amorphous SiO2 with 4.1 OH per nm², reaction [C2H3O2]* + MoOF4 → F* + [C2H3O2]MoOF3 at a full inhibitor layer of acetic acid (bound by AcOH + OH* → C2H3O2* + H2O; 3.4 per nm²), less one molecule per cell,, 1.45 nm² cell; HSE06-D3(BJ)//r2SCAN+rVV10 (remark: not checked against measurements; one patch of a glass that a learned potential made; the slab has a lower form); reaction energy with the products still adsorbed, referenced to the separated reactants -0.94 eV; reaction energy from the separated reactants to the separated products -0.15 eV